amorphous SiO2 with 4.1 OH per 100 Å² of surface, bis(cyclopentadienyl)dihydridomolybdenum adsorbed on a full inhibitor layer of acetic acid (bound by AcOH + OH* → C2H3O2* + H2O; 3.4 per nm²), less one molecule per cell,, slab cell with a surface area of 1.45 nm² / optB88-vdW//r2SCAN+rVV10 (remark: not checked against measurements; one patch of a glass that a learned potential made; the slab has a lower form) / molecular adsorption energy (negative if bound) -0.85 eV
clean TiN(100), bis(ethylcyclopentadienyl)ruthenium adsorbed on a full inhibitor layer of 1-octanethiol (bound by OctSH → C8H17S* + ½ H2; 5.6 per nm²), slab cell with a surface area of 1.78 nm² / optB88-vdW//r2SCAN+rVV10 (remark: not checked against measurements; its electronic state is in doubt) / molecular adsorption energy (negative if bound) -0.66 eV
amorphous HfO2 with 6.7 OH per 100 Å² of surface, (cyclopentadienyl)tris(dimethylamido)zirconium adsorbed on a full inhibitor layer of (dimethylamino)trimethylsilane (bound by SiMe3(NMe2) + H* → SiC3H9* + C2H7N; 2.5 per nm²), less one molecule per cell,, slab cell with a surface area of 1.19 nm² / ωB97M-V//r2SCAN+rVV10 (remark: not checked against measurements; one patch of a glass that a learned potential made) / molecular adsorption energy (negative if bound) -1.29 eV
bare W(110), bis(ethylcyclopentadienyl)ruthenium adsorbed on a full inhibitor layer of butanethiol (bound by BuSH → C4H9S* + ½ H2; 6.1 per nm²), 1.48 nm² cell / rev-vdW-DF2//r2SCAN+rVV10 (remark: not checked against measurements) / molecular adsorption energy (negative if bound) -0.40 eV
bare Ru(0001) surface, TiBr4 adsorbed on a full inhibitor layer of (dimethylamino)trimethylsilane (bound by SiMe3(NMe2) → SiC5H14N* + ½ H2; 1.9 per nm²), slab cell with a surface area of 1.57 nm² / optB88-vdW//r2SCAN+rVV10 (remark: not checked against measurements; it binds more strongly between the inhibitors; the adsorbed precursor is ionized, so this holds only at about one per cell) / molecular adsorption energy (negative if bound) -0.88 eV